Task: estimate the HSE06-D3(BJ)//r2SCAN+rVV10 result for HfCl4 adsorbed on Si(100)-(2×1) with one Si–OH and one Si–H per dimer and all Si–OH sites along the same edge of the row (in-plane cell area 1.18 nm²) (remark: not checked against measurements).
Answer: molecular adsorption energy (negative if bound) -1.36 eV

Q: What does harmonic transition-state theory on optB88-vdW//rev-vdW-DF2 give for the reaction AlBr* → Al* + Br* on Al-terminated Al3Ti(110) (remark: the same calculation in rev-vdW-DF2 missed its lab check on barriers)?
A: The log10 of the forward rate constant in s⁻¹ (200 °C) is 6.1, the log10 of the forward rate constant in s⁻¹ (300 °C) is 7.2, the log10 of the forward rate constant in s⁻¹ (400 °C) is 8.0, the log10 of the backward rate constant in s⁻¹ (300 °C, per site at unit coverages) is 9.0 and the log10 of the reaction probability per collision from the gas (300 °C) is 0.0.

Q: What does RPBE//r2SCAN+rVV10 give for the reaction Cl* + H* → HCl(g) (recombinative desorption) at neighbouring atoms of two dimers in one row (Si-Cl and Si-H) on otherwise H-covered Si(001)-2×1, with one As atom as the first atom's partner in its dimer (no H on As, 2.36 nm² cell) (remark: not checked against measurements)?
A: The reaction energy (to the separated products) is 2.78 eV.

Q: What does rev-vdW-DF2 give for AlMe3 adsorbed on bare TiN(111), ending in Ti (not dissociated, surface concentration 1.08E14 cm-2) (remark: the same calculation in r2SCAN+rVV10 missed its lab check; may include a change of the slab's magnetic state; at best metastable, as a reacted form is lower in r2SCAN+rVV10)?
A: The adsorption energy (against half a free Al2Me6 molecule) is -2.54 eV.

Task: estimate the r2SCAN+rVV10 result for a surface N atom (bonded to 3 H and Ga; donating 3 H bonds to N; level with the surface's top heavy atom; one of 3 alike) of (3NH<sub>2</sub> + NH<sub>3</sub>)/GaN(0001) with one adsorbate on each top-layer Ga (remark: the slab has an unscreened polarization field).
Answer: shortest bond length N-H 1.02 Å, longest bond length N-H 1.04 Å, bond length N-Ga 1.99 Å and shortest hydrogen-bond length from H to its acceptor (donated to N) 1.98 Å

Q: What does PBE0-D3(BJ)//ωB97X-D3(BJ) give for the gas-phase dissociative electron attachment e⁻ + V(O)Me2 → VMe2⁻ + O (remark: not checked against measurements)?
A: The thermochemical threshold energy at 0 K is 5.57 eV.

Q: What does HSE06 ΔSCF on r2SCAN+rVV10 geometries give for an N atom (in C12H33N4Ti; bonded to 2 C and Ti; N-C 1.45 to 1.46 Å, N-Ti 1.98 Å) of reacted Ti(NEtMe)4 (turned into C12H33N4Ti (with H from the slab, on O)) on α-cristobalite SiO<sub>2</sub> (101) with silanol number α<sub>OH</sub> = 4.9 nm⁻² (single silanols) (adsorbed at an areal density of 0.61/nm²) (remark: its lab check passed, but had no case like this; other products may be lower)?
A: The core-level N 1s binding energy (from the vacuum level of the adsorbate-free surface, calibrated to one measured line) is 402.69 eV.

Task: estimate the r2SCAN + a Boltzmann size-effect model result for beta-MgPd3 [Pm-3m] ((001) top surface, current in that plane and perpendicular to [100], single crystal with fully diffuse surfaces) (remark: not checked against measurements; its bulk resistivity comes from a calculation that missed its lab check).
Answer: thin-film resistivity at 295 K (5 nm thick) 16.5 μΩ cm, thin-film resistivity at 295 K (10 nm thick) 12.8 μΩ cm and thin-film resistivity at 295 K (20 nm thick) 10.6 μΩ cm

Task: estimate the rev-vdW-DF2 result for the reaction CCHCHO* + O* → CCHCO* + OH* on Co(0001).
Answer: C-H distance in the transition state (breaking bond) 1.46 Å, H-O distance in the transition state (forming bond) 1.30 Å, magnitude of the transition state's imaginary frequency (rigid slab) 1589 cm-1, net Bader charge on the adsorbate in the transition state -1.78 e and zero-point correction to the forward barrier -0.17 eV

Q: What does LAK ΔSCF on r2SCAN geometries give for an In atom (neighbours O at 2.07, 2.08, 2.12 and 2.15 Å; nearest metal Zn at 3.04 Å; 2.39 Å from the defect) at an O vacancy (charge +2; the missing O was bonded to 2 In and 1 Zn; nearest metals Zn at 2.0 Å, In at 2.4 Å, In at 2.5 Å, In at 3.4 Å and In at 3.5 Å) in amorphous In-Ga-Zn oxide (In:Ga:Zn = 5:1:3) (remark: not checked against measurements; a learned potential made the glass; without the cell's charged background, about 0.2 eV higher per unit of positive charge)?
A: The core-level In 3d binding-energy shift (relative to its element's mean in the defect-free film) is 0.77 eV.

Task: estimate the r²SCAN result for a vacancy of Hf next to interstitial H in HfZrO4 [Pc] (polar orthorhombic phase, Hf and Zr in alternate (001) planes, charge -3).
Answer: Bader charge of Zr (one atom 3.3 Å from the defect's centre) 2.66 e, Bader charge of O (one atom 3.3 Å from the defect's centre) -1.32 e, Bader charge of Hf (one atom 3.3 Å from the defect's centre) 2.65 e, Bader charge of O (one atom 3.4 Å from the defect's centre) -1.33 e, Bader charge of Zr (one atom 3.4 Å from the defect's centre) 2.66 e and Bader charge of Zr (one atom 3.5 Å from the defect's centre) 2.63 e

Task: estimate the r²SCAN result for an O atom (bonded to 1 In and 3 Zn; 2.72 Å from the defect) at an O vacancy holding one H (charge -1; as H on metal; the missing O was bonded to 4 In; nearest metals In at 1.9 Å, In at 2.2 Å, In at 2.3 Å, In at 2.7 Å and Zn at 2.9 Å) in non-crystalline In-Zn oxide of metal composition In:Zn = 1:2 (remark: such values missed their lab check; a learned potential made the glass; it may ionize in a larger cell; metals trap two of the electrons, and in HSE06 such forms are almost never as stable as charge +1).
Answer: quadrupole coupling C_Q of ¹⁷O 4.14 MHz and field-gradient asymmetry η 0.23

Task: estimate the ωB97M-V//PBE0-D3(BJ) result for gaseous RhCp(C4H6) (C4H6: butadiene).
Answer: ground-state spin multiplicity 1

Q: What does DD-r2SCAN give for Mn substituting for Ga (Mn<sub>Ga</sub>) in monoclinic Ga<sub>2</sub>O<sub>3</sub> (lowest formation energy configuration for each q) (remark: not checked against measurements)?
A: The transition level above valence band (+1/0) is 2.62 eV, the pressure coefficient of the transition level's height above the valence band (+1/0) is 26 meV/GPa and the pressure coefficient of the transition level's depth below the conduction band (+1/0) is 19 meV/GPa.

Q: What does HSE06 on r2SCAN geometries give for an In atom (bonded to 5 O; 3.50 Å from the defect) at interstitial H (charge -1; as H on metal; nearest metals Ga at 1.6 Å, In at 2.2 Å, Ga at 3.0 Å, Zn at 3.0 Å and Ga at 3.3 Å) in amorphous In-Ga-Zn oxide (In:Ga:Zn = 2:3:1) (remark: such values missed their lab check, which had only other elements; a learned potential made the glass; usually not the lowest form at this charge; includes a lasting rearrangement of the glass)?
A: The quadrupole coupling C_Q of ¹¹⁵In is 167 MHz.

Task: estimate the transition-state theory on r2SCAN+rVV10 result for the reaction [C5H7O2]* + Ru(tmm)(CO)3 → [C5H7O2]Ru(tmm)(CO)2* + CO (Ru(tmm)(CO)3 = tricarbonyl(trimethylenemethane)ruthenium) at a full inhibitor layer of acetylacetone (enol) (bound by Hacac → C5H7O2* + ½ H2; 3.3 per nm²) on bare molybdenum(110) (lateral cell area 1.54 nm², under 10 Pa of gas) (remark: not checked against measurements; a higher saddle may lie on the way; an unconfirmed saddle; with estimated vibrations).
Answer: log10 of the net rate per site in s⁻¹, ignoring competing reactions (150 °C) -30.6, log10 of the net rate per site in s⁻¹, ignoring competing reactions (250 °C) -25.3 and log10 of the net rate per site in s⁻¹, ignoring competing reactions (350 °C) -21.7

Q: What does HSE give for interstitial hydrogen near the interfaces of a HfO<sub>2</sub>/SiO<sub>2</sub> bilayer dielectric on Si(001) (in amorphous SiO<sub>2</sub>, 1.6 Å from interface 1 (SiO<sub>2</sub> on the top Si(001) surface), bonded to 1 Si for q = +1 and 1 Si for q = -1) (remark: one site in one model)?
A: The net spin moment (charge state 0) is 1 μB, the intrinsic atomic orbital (IAO) charge of the H atom (charge state 0) is 0.01 e and the largest Hirshfeld spin of one atom, on H (charge state 0) is 0.74 μB.

Q: What does r2SCAN+rVV10 give for Ti(NMe2)4 adsorbed on hydroxylated monoclinic ZrO2(-111), with 4.5 bridging OH per nm² (not dissociated, surface concentration 0.75E14 cm-2) (remark: a bond of the surface opens)?
A: The net Bader charge on the adsorbate is 0.13 e and the vacuum level shift on adsorption is -0.42 eV.

Task: estimate the r2SCAN ΔSCF on r2SCAN+rVV10 geometries result for a surface Ga atom (bonded to 4 O, and to N of the adsorbate; 0.9 Å below the adsorbate-free surface's top heavy atom) beside intact adsorbed SiH(NMe2)3 on amorphous InGaZnO<sub>4</sub> bearing 6.9 OH groups per square nanometer (adsorbed at an areal density of 0.86/nm²) (remark: its lab check passed, but had no case like this; one small patch, and a learned potential made the glass; the surface is metastable, as it has a lower form; at best metastable, as a reacted form is lower).
Answer: core-level Ga 2p3/2 binding-energy shift (relative to the substrate's own line) 0.18 eV, initial-state part of the Ga 2p3/2 shift (relative to the substrate's own line) -0.08 eV and final-state (screening) part of the Ga 2p3/2 shift (relative to the substrate's own line) 0.26 eV

Q: What does RPBE give for AlN [P6<sub>3</sub>mc] (WZ phase, relaxed shear along [1-100] on (0001), constant P = −2 GPa, τ and γ referenced to the hydrostatic state)?
A: The true shear stress (at 35% shear strain) is 17.8 GPa.

Q: What does r2SCAN+rVV10 give for the reaction Si-CH3 + H2O → Si-OH + CH4 of one molecule with one Si-CH3 bond in organosilicate glass (SiCOH) with one methyl group to each Si (modelled as Si22C22O33H66) (at one 1.84 Å bond picked for a low transition state, with the attacked Si bonded to 3 O and 1 C, and the leaving C to 3 H and 1 Si at angles of 111°, 111° and 112° to the bond, at the transition state) (remark: the glass is a bond-switching model)?
A: The Bader charge of the attacked Si is 3.20 e, the Bader charge of the leaving C is -0.55 e, the Bader charge of the molecule's O is -1.42 e and the Bader charge of the transferred H is 0.58 e.

Q: What does harmonic transition-state theory on RPBE//rev-vdW-DF2 give for the reaction N(CH3)2* → CH3NCH2* + H* on Ni/Si-terminated NiSi(111)?
A: The log10 of the forward rate constant in s⁻¹ (200 °C) is 2.4, the log10 of the forward rate constant in s⁻¹ (300 °C) is 4.1, the log10 of the forward rate constant in s⁻¹ (400 °C) is 5.4 and the log10 of the backward rate constant in s⁻¹ (300 °C, per site at unit coverages) is 2.1.

Task: estimate the r2SCAN-D4//ωB97X-D3(BJ) result for gaseous HfCl(OMe) (name: chloro(methoxo)hafnium) (remark: not checked against measurements; the spin-orbit correction may lower a closed shell slightly too much).
Answer: vertical ionization energy 7.33 eV, adiabatic ionization energy 6.60 eV, vertical electron affinity 0.69 eV and adiabatic electron affinity 0.78 eV

Q: What does CCSD(T)//ωB97X-D3(BJ) give for the gas-phase dissociative electron attachment e⁻ + Nb(O)Me2 → NbMe2 + O⁻ (remark: not checked against measurements; some of this molecule's thresholds have a large triples correction)?
A: The thermochemical threshold energy at 0 K is 6.53 eV.